According to r²SCAN+rVV10, Y$_8$SnBi$_5$ [I$\bar{4}$, #82] has a volume per atom of 29.1 A^3/atom. According to r²SCAN, ordered Ba$_{0.5}$Ca$_{0.5}$Pt [P$\bar{6}$m2, #187] has an E$_{form}$ of -0.87 eV/atom. According to r²SCAN+rVV10, Rb$_3$Nd$_2$HoTe$_6$ [C2/m, #12] has a per-atom electron population of the occupied Rb(4p) states of 6.0, a band center ε_4p − E$_{VBM}$ of occupied Rb states of -11.08 eV, a per-atom electron population of the occupied Nd(5d) states of 1.8, a per-atom electron population of the occupied Ho(5d) states of 1.8, a per-atom electron population of the occupied Te(5s) states of 1.7 and a band center ε_5s − E$_{VBM}$ of occupied Te states of -9.95 eV. At the r²SCAN level, RhInGa$_3$ [P1, #1] shows an energy width ΔE of the hyperbolic window of 0.00 eV and a mean interband ε″ (800–2500 nm) of 44. At the r²SCAN+rVV10 level, C$_5$H$_7$I$_3$N$_2$ [P$\bar{1}$, #2] shows an avg. Bader charge (C) of 0.31 e, an avg. Bader charge (H) of 0.26 e, an avg. Bader charge (N) of -1.32 e and an avg. Bader charge (I) of -0.25 e. According to r²SCAN, FeNi$_5$ [Cmmm, #65] has a shear modulus of elasticity of 105 GPa, an elastic modulus of 271 GPa, a ν of 0.29, a density of 9.01 g/cm³, a bulk modulus of elasticity of 213 GPa and a universal anisotropy of 0.93. According to r²SCAN+rVV10, C$_{12}$H$_8$Br$_2$CoN$_4$ [Pnnm, #58] has an average Bader volume of Co of 10.6 Å³, an average Bader volume of C of 10.7 Å³, an average Bader volume of N of 18.6 Å³, an average Bader volume of H of 5.8 Å³ and an average Bader volume of Br of 32.9 Å³. At the r²SCAN level, NiPdPt$_2$ [R$\bar{3}$m, #166] shows a magnitude of e²qQ/h at the Pd site of 45.1 MHz and a Pd NQR frequency ν$_{NQR}$ (highest line) of 13.5 MHz. According to r²SCAN, BaZnP$_2$O$_7$ [P$\bar{1}$, #2] has a shortest P–O distance of 1.49 Å, a shortest Zn–O distance of 1.96 Å and a shortest Ba–O distance of 2.70 Å. According to r²SCAN, MnNi$_4$Pt [F$\bar{4}$3m, #216] has a per-atom electron population of the occupied Mn(3d) states of 5.6, a normalized first moment of the occupied Mn 3d projected density of states about E$_F$ of -2.71 eV, a per-atom electron population of the occupied Ni(3d) states of 8.8, a normalized first moment of the occupied Ni 3d projected density of states about E$_F$ of -2.09 eV, a per-atom electron population of the occupied Pt(5d) states of 9.1 and a normalized first moment of the occupied Pt 5d projected density of states about E$_F$ of -3.45 eV. According to r²SCAN, TiRhPtCu [F$\bar{4}$3m, #216] has a real part of the dielectric constant at a wavelength of 633 nm of 11 and an Im(ε) at 633 nm of 18. According to r²SCAN, Li$_3$SbSe$_3$ [R3c, #161] has an E$_{form}$ of -1.01 eV/atom.